First-principles data

Crystal; Symmetry; Functional; Energy separation between the two highest valence bands [eV]
MgZnF4; Pnc2; r²SCAN; 0.15
potassium sodium osmium oxide KNaOsO4; I-4; r²SCAN; 1.91